## Pb5CdSe3Te3 in #1, Cd_Te⁰ defect (next to 6 Pb), periodic cell with 24 atoms
HISS+SOC results
theoretical maximum gap around the Fermi energy: 0.419 eV
theoretical ε(lowest unoccupied) − ε(highest occupied): 0.000 eV